Calculated properties

Task: estimate the hybrid DFT (HSE06) result for Zr3AlSe (space group #63).
Answer: density of states within about 0.2 eV of the Fermi level 0.422 states/eV per atom

Q: What does mBEEF give for ScPdNS (space group #123)?
A: The density of states within about 0.2 eV of the Fermi level is 0.249 states/eV per atom and the mean Fermi velocity is 8.775 10⁵ m/s.

Q: What does DFT (PBEsol) give for PdAu5In2 (space group #25)?
A: The density of states within about 0.2 eV of the Fermi level is 0.315 states/eV per atom.

Task: estimate the DFT (PBEsol) result for Ge (germanium) (space group #206).
Answer: density of states within about 0.2 eV of the Fermi level 0.242 states/eV per atom